DFT results

RPBE//r2SCAN+rVV10 predicts that the reaction benzaldehyde → C7H5O* + H* (by C-H scission) on clean Ru(0001) (slab cell with a surface area of 1.01 nm²) (remark: not checked against measurements) has an E(adsorbed products) − E(separated reactants) of -1.07 eV.
a collision-limit estimate on ωB97M-V//PBE0-D3(BJ) predicts that the gas-phase reaction NbCl4 → NbCl3 + Cl (remark: not checked against measurements) has a maximum possible log10 k∞ at 200 °C, k∞ in s⁻¹ of -26.4, a maximum possible log10 k∞ at 300 °C, k∞ in s⁻¹ of -18.8 and a maximum possible log10 k∞ at 400 °C, k∞ in s⁻¹ of -13.5.
r²SCAN predicts that Zr solute at the Σ11 (332)/[11̄0] symmetrical tilt grain boundary of bcc Mo (solute replacing Mo at 3.8 Å from the GB plane, coverage of 1 atom per 0.93 nm²) (remark: this method missed its lab check) has a segregation energy relative to a substitutional site in bulk Mo (negative = favorable segregation) of 0.01 eV.
r2SCAN+rVV10 predicts that charge-compensated Ba-doped HfO₂, space group Pbcn (No. 60), 6.25% cation-site doping, 3.12% of O sites vacant (no applied stress, one SQS realization with cell contents Hf₃₀Ba₂O₆₂) (remark: not checked against measurements) has a smallest pseudocubic lattice constant of 5.043 Å, an intermediate pseudo-cubic cell parameter of 5.150 Å and a pseudocubic long-axis length of 5.505 Å.
r2SCAN+rVV10 gives the reaction Na-O + H2O → Na-OH + H-O of one molecule with one Na-O bond in vitreous Na₂Si₂O₅ (at a representative 2.2 Å Na–O bond, with the attacked Na coordinated by 6 O, and the leaving O by 1 Si and 3 Na at 93°, 103° and 124° to that bond) (remark: this method missed its lab check on reaction energies; a learned potential made the glass; other bonds change too; the search is unsure in glasses with a metal; the attacked bond doesn't fully break) a change in Gibbs free energy on reaction at 1 bar per gaseous species and 25 °C of 0.60 eV, a change in Gibbs free energy on reaction at 1 bar per gaseous species and 400 °C of 1.23 eV and a change in Gibbs free energy on reaction at 1 bar per gaseous species and 900 °C of 2.02 eV.
transition-state theory on HSE06-D3(BJ)//r2SCAN+rVV10 gives the reaction [C6H5O]* + MoO2Cl2 → Cl* + [C6H5O]MoO2Cl at a full inhibitor layer of phenol (bound by phenol + OH* → C6H5O* + H2O; 3.6 per nm²) on a-Al₂O₃ with a surface OH coverage of 7.2 per nm² (surface cell area 1.11 nm², p = 10 Pa) (remark: not checked against measurements; from a constrained structure, not a true saddle; one patch of a glass that a learned potential made; the products lie above the transition state; the slab has a lower form; with estimated vibrations) an Arrhenius activation energy at 400 °C, relative to the adsorbed state of 0.74 eV, a log10 k_fwd (k_fwd in s⁻¹, adsorbed reactant) at 400 °C of 5.9 and a log10 of the reaction probability at 400 °C of -6.4.
transition-state theory on rev-vdW-DF2//r2SCAN+rVV10 gives the reaction ZrCl4 → ZrCl3* + Cl* on a-HfO₂ with a surface OH coverage of 6.7 per nm² (surface cell area 1.19 nm², p = 10 Pa) (remark: this method missed its lab check on sticking probabilities; includes a surface proton's move; one patch of a glass that a learned potential made) a log10 k_fwd (k_fwd in s⁻¹, adsorbed reactant) at 250 °C of 5.0.
ωB97X-D3(BJ) gives the gas-phase adduct of PtCl₂(CO) with SiH₂Cl₂ preceding oxidative addition to form Pt(SiH₂Cl)Cl₃(CO) (singlet state) an entropy relative to the separated reactants at 298 K and 1 bar of -166.4 J/(mol K), a Cl–Si bond length (additional bond between the reactants) of 2.96 Å, a bond order (Mayer) of the additional Cl···Si bonding interaction between the reactants of 0.17 and a sum of Hirshfeld atomic charges Σq over the fragment from reactant 1 of -0.14 e.
HSE06 + Boltzmann transport with a constant mean free path predicts that Pt₅Bi₈I₃ [#12] (r²SCAN geometry, b < c < a setting) (remark: not checked against measurements; without dispersion, so weakly bound layers or chains may lie too far apart) has a transverse orbital magnetoresistance Δρ/ρ at Bλ = 100 T nm (averaged over three axes) of 2.1 %, a transverse orbital magnetoresistance Δρ/ρ at Bλ = 1000 T nm (averaged over three axes) of 71 %, an orbital contribution to the longitudinal magnetoresistance at Bλ = 100 T nm, averaged over x, y and z of 1.3 % and an orbital contribution to the longitudinal magnetoresistance at Bλ = 1000 T nm, averaged over x, y and z of 29 %.
HSE gives P on Si's site next to a vacancy of O in HfSiO4 [I41/amd] (in its lowest form at each charge) (remark: not checked against measurements) a defect level E(+1/-1) − Ev, hydrostatic strain with ΔV/V₀ = -1.5% of 5.817 eV, a defect level E(+1/-1) − Ev, hydrostatic strain with ΔV/V₀ = +1.5% of 5.702 eV, a CTL (+1/-1) referenced to the valence band edge, -2% in-plane biaxial strain on (001) of 5.797 eV, an ε(+1/-1) − E_VBM for the lowest-energy orientation under [100] uniaxial stress at -1% strain of 5.776 eV and an ε(+1/-1) − E_VBM for the lowest-energy orientation under [100] uniaxial stress at +1% strain of 5.757 eV.
LAK + Boltzmann transport with a constant relaxation time predicts that TiPdSi [Pnma] (r2SCAN structure, axes b < a < c) (remark: the same calculation in r2SCAN missed its lab check on Hall coefficients for a constant mean free path; a component's sign depends on the scattering that is assumed) has an ordinary RH at 295 K (H ∥ a, low-field limit, negative if electron-like) of -22.5 ×10⁻¹⁰ m³/C, a low-field Hall coefficient R0 for H ∥ b at T = 295 K of 56.0 ×10⁻¹⁰ m³/C, a weak-field ordinary Hall constant at 295 K for a c-axis field (positive if hole-like) of -18.5 ×10⁻¹⁰ m³/C and an orientation-averaged normal Hall coefficient at 295 K (low field, negative for n-type conduction) of 5.01 ×10⁻¹⁰ m³/C.
harmonic transition-state theory on RPBE//rev-vdW-DF2 predicts that the reaction Al(CH3CH(CH2)CH3)3* + Co(tmeda)Cl2* → Al(CH3CH(CH2)CH3)3Cl* + Co(tmeda)Cl* on Al/Co-terminated CoAl(110) (tmeda: tetramethylethylenediamine) (remark: may include the slab's own magnetism; only an estimate, as no saddle converged) has a log10 of the forward rate coefficient in s⁻¹ per surface site at 200 °C, for unit coverages of the reactants of -2.8, a log10 of the forward rate coefficient in s⁻¹ per surface site at 300 °C, for unit coverages of the reactants of -0.7 and a log10 of the forward rate coefficient in s⁻¹ per surface site at 400 °C, for unit coverages of the reactants of 0.7.
PBE0-D3(BJ) gives the gas-phase reaction Ru2F10 → 2 RuF5 (remark: not checked against measurements; a ground state's spin is unsure) a Δ_dissH(298 K) of 175.0 kJ mol⁻¹ and a reaction entropy at 298 K and 1 bar of 222 J/(mol K).
GGA-PBEsol gives w-ZnO:Mg with Mg at 33.3% of cation sites ((0001) film, +1% biaxial strain, one Zn₃₂Mg₁₆O₄₈ SQS) (remark: not checked against measurements) a cell length a of 3.277 Å and a c-axis length of 5.121 Å.
CCSD(T)//PBE0-D3(BJ) gives the gas-phase reaction SiMe3(OiPr) → SiHMe3 + Me2CO (remark: not checked against measurements) a reaction enthalpy at 298 K of 157.5 kJ mol⁻¹.
rev-vdW-DF2 predicts that the band of the symmetric C-H stretch of CH3 bonded to O (3 modes per cell) at the reacting site after the step O-H* + Hf(OMe)4 → O-Hf(OMe)3* + MeOH on α-cristobalite SiO₂(101) slab bearing 4.9 single silanols (≡Si-OH) per square nanometer of surface (A_cell = 1.6 nm²) (remark: such values missed their lab check in r2SCAN+rVV10; the product may have lower forms) has a harmonic freq. (intensity-weighted avg.) of 2908 1/cm.